Calculations on the point defect Cu$_\text{Zn}$ in orthorhombic Cd$_{2}$Zn$_{2}$S$_{3}$Se (Fmm2, No. 42) (x_Cu = 10%) with r2SCAN+rVV10 yield a net spin moment of the cell of 0.999 μB and a largest spin moment on one atom of 0.401 μB.

With HSE06, we obtain for a (10$\bar{1}$1)-oriented rhombohedral dizirconium carbide surface (R$\bar{3}$m, No. 166) (d$_{slab}$ = 11.3 Å) (remark: doubtful: it includes the strain energy of another functional's geometry) a surface energy of 2.31 J/m2.